Simulation summary

Q: What does DFT-LDA give for a Co-for-Cu substitution (Co$_\text{Cu}$) in chalcopyrite GaCuTe$_2$ (space group #122) (1 of 8 replaced)?
A: The net μ$_{spin}$ per cell is 0.000 μ_B and the highest spin moment of any atom is 0.000 μ_B.